Computed values

In the lab, ZrCaO3 (GdFeO3-type perovskite, Pnma) shows a bulk modulus of 154 GPa (isothermal, from high-pressure compression). According to MACE-MPA-0 (machine-learned potential), ZrCaO3 (P4/mbm, #127) has an incompressibility of 153 GPa.
At the r²SCAN level, Pd9Fe2Mg (I4/mmm, #139) (I4/mmm order with 56% unlike pairs) shows a mass density of 10.35 g cm⁻³, a ⟨dNN⟩ of 2.717 angstrom, a unit-cell parameter a of 5.499 angstrom and a c-axis lattice parameter of 23.21 angstrom.
At the LDA level, HfPdAu (I4mm) shows a calculated energy band gap of 0.00 eV.
According to rev-vdW-DF2, LiO2Cl (Cmcm) has a Voigt–Reuss–Hill shear modulus of 13.96 GPa, a polycrystalline Young's modulus (Hill) of 36.11 GPa and a νH of 0.293.
At the r²SCAN level, NbRu3O8 (C2/m) (at 5 GPa) shows a first-shell Nb bond distance (max.) of 1.987 angstrom and a relative volume change of -1.803 %.
According to r2SCAN+D3(BJ), VRbOBr4 (C2, #5) has a formation energy from the elements of -1.67 eV/atom.
According to r2SCAN+rVV10, Zn4AuY (F-43m, #216) has an average volume per atom of 16.8 Å^3/atom.
At the r²SCAN level, Ti3Ta2NbGe4 (Amm2) (+2% biaxial strain in the (001) plane, other dimensions held) shows a ⟨dNN⟩ of 2.606 angstrom, a minimum distance from Nb to its nearest neighbors of 2.643 angstrom and a first-shell Nb bond distance (max.) of 2.770 angstrom.